* PtSnZrS6 (Cm), 2D form, number of layers: 1: HSE03 E_vac − E_CBM 5.0 eV
* PdRh2S4 (I41/amd), neutral Rh-on-S antisite, 28-atom cell: r²SCAN DOS within ~0.4 eV of E_F 0.706 states/eV per atom
* Cs4CaF5 (I4/m): SevenNet-l3i5 (machine-learned potential) modulus of rigidity (Hill average) 6.08 GPa, VRH-averaged elastic modulus E 16.04 GPa, c11 22.01 GPa, c12 8.84 GPa, c13 10.71 GPa, c33 30.44 GPa
* keatite (SiO2), boron-on-silicon substitution (BSi) (site 1 of 2), 1/12 substitution: AM05 (remark: doubtful: it includes the strain energy of another functional's geometry) substitution energy 3.2 eV
* HfZrS3Se (C2/m), sheet, 1 layer: rVV10 ionization energy 6.2 eV
* Sn5GaMn6Zr (P-6m2): PBEsol+DMFT highest long-lived on-site d-electron moment in the paramagnetic (PM) phase 2.980 μB, highest instantaneous on-site magnetic moment of the d electrons 3.290 μB
* NiRu(11-20) surface (P3m1), film thickness 6.6 Å: PBEsol work function φ 4.7 eV
* NiInSb (F-43m): SG4 (remark: doubtful) DOS within ~0.4 eV of E_F 0.345 states/eV per atom
* Zn4Cd4SSe7 (P3m1), neutral fluorine in an interstitial position (F_i), 48 atoms/cell: PBEsol (remark: doubtful) total magnetization of the cell 0.212 μB, largest on-site spin moment 0.038 μB
* ZrSc3 (C2/m), neutral missing zirconium atom (VZr), 32 atoms/cell: r²SCAN mean outward NN displacement Δr around the defect 0.061 Å, greatest distance moved by any host atom 0.087 Å
* fluorite-type In2Au, germanium-on-gold substitution (GeAu), 1/8 substitution: SOGGA (remark: doubtful: it includes the strain energy of another functional's geometry) substitution energy 1.1 eV
* Rh2AsSb(0 0 1) surface (P21/c), film thickness 14.4 Å: r²SCAN work function φ 4.8 eV
* BaSr5TiO8 (P1), close pair: r²SCAN calculated largest E_g near the Fermi energy 3.238 eV, calculated E_LUMO − E_HOMO 3.238 eV
* Mo6NbTa (P4/mmm): vdW-DF-cx DOS within ~0.4 eV of E_F 0.533 states/eV per atom
* Ni2La2O5 (C2/c): PBEsol (remark: doubtful: the moment doesn't fit the electron count, so bands are partly filled on this k-mesh) DOS within ~0.4 eV of E_F 0.249 states/eV per atom, spin polarization ratio near the Fermi energy -39.96 %, largest on-site spin moment 0.989 μB
* GaIr3La2 (R-3m), neutral missing lanthanum atom (VLa), 24-atom cell, μ_i = μ_i(pure element): rev-vdW-DF2 (remark: doubtful: it includes the strain energy of another functional's geometry) E_form 2.3 eV
* AgCrTiS4 (P2): GAM largest on-site spin moment 3.100 μB
* AlGa4AsSb4 (Imm2), neutral arsenic on the gallium site (AsGa) (site 3 of 4), 50 atoms/cell: TASK (remark: doubtful) calculated largest E_g near the Fermi energy 0.442 eV
* WV5Ta4C5 (P3m1), boron-on-carbon substitution (B_C) (site 1 of 5), 5% B-doped: r2SCAN+D3(BJ)-ATM DOS within ~0.4 eV of E_F 0.412 states/eV per atom
* Mg4Ag3Sn (R-3m), (11-20) surface, 11.8 Å film: LDA work function φ 3.9 eV
* Al6AsSb5 (C2): TPSS (remark: doubtful: it includes the strain energy of another functional's geometry) enthalpy of formation -0.2 eV/atom
* FeVTa2 (Fm-3m): PBEsol (remark: without LO-TO splitting) ω_max(Γ) 278 cm⁻¹
* Ga5N2As2Sb (R3m), (11-20) surface, 3.7 Å film: PBEsol E_vac − E_CBM 3.7 eV
* In2Ag3Au8(1 1 0) surface (Cmmm), film thickness 21.0 Å: TM DOS within ~0.2 eV of E_F 0.295 states/eV per atom